Computed values

MoReS2Se2 in P-6m2 | LDA | formation energy -0.57 eV per atom
CaCdGe in P-62m | PET-OMat-S (machine-learned potential) | formation energy -0.49 eV per atom
BiMg2Rb2Sb in P4mm | PET-OMat-S (machine-learned potential) | volume 36.0 Å³ per atom
AlGaN6Sc4 in P4/nmm, -1.5% (100) biaxial strain | PBEsol | energy relative to the unstrained cell 7.758 meV/atom | mean in-plane stress, positive in tension -7.795 GPa
ordered Mg0.5Cd0.25Zn0.25O in Pm, +0.8% (001) biaxial strain | r2SCAN | energy relative to the unstrained cell 0.798 meV/atom | mean in-plane stress, positive in tension 1.247 GPa
ordered Mg0.4Zn0.6O in C2/m | PBE | volume 10.0 Å³ per atom
ordered InSe0.25S0.75 in Pm | r2SCAN (remark: doubtful: it relaxed to a cell whose proportions differ from the given one's by over 8%) | volume 25.6 Å³ per atom
Ni, relaxed from Fmmm | LDA | bulk modulus 259 GPa [experimental value: bulk modulus 186 GPa (300 K)]
CaCrO4 in I41/amd | PBE | lowest optical phonon at the zone centre (negative if imaginary) 76.35 cm⁻¹ | mean electronic relative permittivity 3.553 | long-wavelength refractive index (mean over directions) 1.885 | birefringence (extraordinary less ordinary index) 0.116
Ge3Si in C2/m, +3% uniaxial strain along [001] | MACE-MPA-0 (machine-learned potential) | lowest optical phonon at the zone centre (negative if imaginary) 74.61 cm⁻¹
In3GaSe4 in I-42m, +0.5% biaxial strain in the (001) plane | LDA | lowest optical phonon at the zone centre (negative if imaginary) -34.90 cm⁻¹
W8CoNiSi2 in P422 | revPBE | density of states within about 0.4 eV of the Fermi level 0.549 states/eV per atom
CoMnSn2 in Fm-3m, -2.4% (111) biaxial strain, out-of-plane dimension fixed | PBEsol (remark: not the ground state) | density of states within about 0.2 eV of the Fermi level 0.772 states/eV per atom | mean Fermi velocity 2.196 10⁵ m/s | spin polarisation near the Fermi level 42.26 % | largest spin moment on one atom 0.262 μB | mean in-plane stress, positive in tension -0.360 GPa
GaGeO7ScSi in P1, -3% (001) biaxial strain | r2SCAN+D3(BJ)-ATM | mean electron effective mass 0.49 electron masses
ordered Hf0.25Zr0.25Ti0.5Si in Pm, +1% (001) biaxial strain | r2SCAN+rVV10 | density of states within about 0.2 eV of the Fermi level 0.265 states/eV per atom
AlAs3Ga5P3 in Pmm2, +1% strain applied along the [001] axis | PBEsol | longest distance from Ga to its first shell of neighbours 2.439 Å | mean transverse strain -0.305 %